When W2Rh2C (R-3m) is calculated with AM05 (remark: doubtful: it includes the strain energy of another functional's geometry), the ΔE_f is -0.07 eV atom⁻¹.

When ZrTaV2Si4 (Pmmm) is calculated with GGA-PBE (remark: doubtful: it includes the strain energy of another functional's geometry), the ΔE_f is -0.28 eV atom⁻¹.

When HfZrVSe6 (P3m1) is calculated with DFT-LDA (remark: doubtful: it includes the strain energy of another functional's geometry), the ΔE_f is -1.08 eV atom⁻¹.

When In2GaN3 (I-4m2) is calculated with PET-MAD-S 1.6 (machine-learned potential), the ΔE_f is -0.26 eV atom⁻¹.

We ran MACE-MPA-0 (machine-learned potential) on CuPtMn2 (F-43m) (remark: not the ground state) and found that its ΔE_f is -0.09 eV atom⁻¹.

When Ir2P (Fm-3m) is calculated with r²SCAN, the ΔE_f is -0.47 eV atom⁻¹.

We ran AM05 on Na6CSe (P-6m2) and found that its ΔE_f is 0.15 eV atom⁻¹.

When BiTaS4 (P-6m2) is calculated with DFT-LDA (remark: doubtful: it includes the strain energy of another functional's geometry), the ΔE_f is -0.51 eV atom⁻¹.

We ran PBE+D3 on Zn2SbI (P3m1) and found that its ΔE_f is -0.22 eV atom⁻¹.

We ran SevenNet-0 (machine-learned potential) on Pb2TiZrO6 (P4/mmm) and found that its ΔE_f is -2.35 eV atom⁻¹.

When ZrN (P63/mmc) is calculated with PET-OMat-S (machine-learned potential), the ΔE_f is -1.77 eV atom⁻¹. Experiment gives ZrN (Fm-3m) a formation enthalpy of -87 kcal/mol (298 K).

We ran GGA-PBE on KAgIn2Se4 (I-4) and found that its ΔE_f is -0.61 eV atom⁻¹.

We ran GGA-PBE on In3PAsBi (Imm2) (remark: doubtful: it includes the strain energy of another functional's geometry) and found that its ΔE_f is -0.11 eV atom⁻¹.

We ran DFT-LDA on In2GaAlS6 (Cm) and found that its ΔE_f is -0.83 eV atom⁻¹.

We ran GGA-PBE on VNbTe5 (Amm2) and found that its ΔE_f is -0.06 eV atom⁻¹.

When TiSiO4 (Pnc2) is calculated with SevenNet-l3i5 (machine-learned potential), the ΔE_f is -2.75 eV atom⁻¹.

We ran GGA-PBEsol on Li2GeWO6 (P4/m) and found that its ΔE_f is -2.00 eV atom⁻¹.

When Fe5Mn3Pt2 (R-3m) is calculated with GGA-PBEsol (remark: doubtful: it includes the strain energy of another functional's geometry), the ΔE_f is 0.11 eV atom⁻¹.

When Cd6S3Se2Te (Cm) is calculated with GGA-PBEsol, the ΔE_f is -0.54 eV atom⁻¹.

When Cd5PbTe6 (C2/m) is calculated with PET-MAD-S 1.6 (machine-learned potential), the ΔE_f is -0.43 eV atom⁻¹.

We ran PET-OMat-S (machine-learned potential) on full-Heusler MnRu2Si and found that its ΔE_f is -0.46 eV atom⁻¹.

When Al4Te2SeS (P3m1) is calculated with PBE+D3(BJ), the ΔE_f is -0.48 eV atom⁻¹.

When ScGa3O6 (P-3m1) is calculated with GGA-PBE, the ΔE_f is -2.22 eV atom⁻¹.

When Sn2CSi5 (Cmm2) is calculated with r²SCAN, the ΔE_f is 0.35 eV atom⁻¹.

When Lu2YAlO6 (I4/m) is calculated with revPBE (remark: doubtful: it includes the strain energy of another functional's geometry), the ΔE_f is -2.95 eV atom⁻¹.

When CsRb2EuBi4 (Cmcm) is calculated with PBE+U, the ΔE_f is -0.31 eV atom⁻¹.

When Li2SrTa2O7 (I4/mmm) is calculated with GGA-PBEsol, the ΔE_f is -2.89 eV atom⁻¹.

We ran PW91 on La2FeTiS6 (Fm-3m) (remark: doubtful: it includes the strain energy of another functional's geometry) and found that its ΔE_f is -1.38 eV atom⁻¹.

When ZnGeAs2 (R3m) is calculated with r²SCAN, the ΔE_f is -0.16 eV atom⁻¹. Measurements on ZnGeAs2 (I-42d) find a formation enthalpy of -73.2 kJ/mol.

When Ag3Pd3Sn2 (Pm) is calculated with revPBE (remark: doubtful: it includes the strain energy of another functional's geometry), the ΔE_f is -0.17 eV atom⁻¹.

When PtAu (Imma) is calculated with PET-OMAD-S (machine-learned potential), the ΔE_f is 0.06 eV atom⁻¹.

When rock-salt SrO (Fm-3m) is calculated with RPBE, the ΔE_f is -2.56 eV atom⁻¹. When it is measured, the formation enthalpy is -592 kJ/mol (NaCl type, 298 K).